{"formula": "HfSeTe", "case": "two-dimensional crystal", "xc": "PBEsol", "work function [eV]": 4.82}
{"formula": "MoReSe₄", "case": "two-dimensional crystal, fixed MoReS₄ cell", "xc": "PBEsol", "work function [eV]": 4.18}
{"formula": "ZrVSe₂Te₂", "case": "two-dimensional crystal, biaxial in-plane strain ε = +2.4%", "xc": "PBEsol", "remark": "doubtful", "work function [eV]": 5.01}
{"formula": "RuFeBr₆", "case": "two-dimensional crystal, biaxial in-plane strain ε = -1.6%", "xc": "HSE06", "remark": "doubtful: this k-mesh is coarse for a metal", "work function [eV]": 5.98}
{"formula": "ordered W₀.₅Mo₀.₅Te₂", "case": "two-dimensional crystal", "xc": "HSE06", "remark": "doubtful: this k-mesh is coarse for a metal", "work function [eV]": 4.59}
{"formula": "CrTaSe₄", "case": "two-dimensional crystal", "xc": "HSEsol", "remark": "doubtful: this k-mesh is coarse for a metal", "work function [eV]": 5.58}
{"formula": "VNbO₄", "case": "two-dimensional crystal", "xc": "PBE", "work function [eV]": 7.49}
{"formula": "SnSeTe", "case": "two-dimensional crystal", "xc": "PBE", "remark": "doubtful", "work function [eV]": 5.34}